{"compound": "C6H28N6S6Pb2", "space_group": "P-1", "method": "r2SCAN", "remark": "doubtful: the cell isn't fully relaxed", "isotropic aggregate VS [km s⁻¹]": 1.567, "θD^el [K]": 231.9}
{"compound": "orthorhombic Ga2GeTe", "space_group": "No. 31", "method": "MACE-MPA-0 (machine-learned potential)", "isotropic aggregate VS [km s⁻¹]": 1.849, "θD^el [K]": 204.4}
{"compound": "GaAlN2", "space_group": "C2/m", "method": "PBEsol", "isotropic aggregate VS [km s⁻¹]": 4.399, "θD^el [K]": 641.9}
{"compound": "trigonal Cr4Zn2CS", "space_group": "No. 164", "method": "r2SCAN", "remark": "not the ground state; doubtful: it relaxed to a cell whose proportions differ from the given one's by over 8%", "isotropic aggregate VS [km s⁻¹]": 3.291, "θD^el [K]": 458.3}
{"compound": "tetragonal TaMn4Mo5", "space_group": "No. 123", "method": "r2SCAN", "remark": "doubtful", "isotropic aggregate VS [km s⁻¹]": 2.228, "θD^el [K]": 304.3}
{"compound": "V3Fe2", "space_group": "C2/m", "method": "PBEsol", "isotropic aggregate VS [km s⁻¹]": 3.671, "θD^el [K]": 540.8}
{"compound": "FeCo8", "space_group": "I4/mmm", "method": "PBEsol", "isotropic aggregate VS [km s⁻¹]": 3.445, "θD^el [K]": 523.0}
{"compound": "tetragonal Mn3Pt5", "space_group": "No. 123", "method": "PBEsol", "remark": "not the ground state", "isotropic aggregate VS [km s⁻¹]": 2.069, "θD^el [K]": 284.7}
{"compound": "Ag2CdSnSe3Te", "space_group": "Ama2", "method": "PET-OMat-S (machine-learned potential)", "isotropic aggregate VS [km s⁻¹]": 1.420, "θD^el [K]": 152.6}
{"compound": "CaZn2O3", "space_group": "Immm", "method": "HSEsol", "isotropic aggregate VS [km s⁻¹]": 3.328, "θD^el [K]": 495.8}
{"compound": "orthorhombic K3NaAg2SbBi", "space_group": "No. 44", "method": "PET-OMat-S (machine-learned potential)", "isotropic aggregate VS [km s⁻¹]": 1.471, "θD^el [K]": 150.0}
{"compound": "tetragonal Ca3Ag2Sn", "space_group": "No. 123", "method": "HSE06", "remark": "doubtful", "isotropic aggregate VS [km s⁻¹]": 2.103, "θD^el [K]": 232.6}